Computed values

NH2/NH-terminated β-Si3N4(0001) (6.0 NH2 nm⁻², 6.0 NH nm⁻²), reaction N-H* + WCl5 → N-WCl4* + HCl (first ligand exchange), surface supercell of 1.50 nm²
functional: r²SCAN+rVV10
remark: other bonds change too
d(W-N) of the new bond, product: 1.74 Å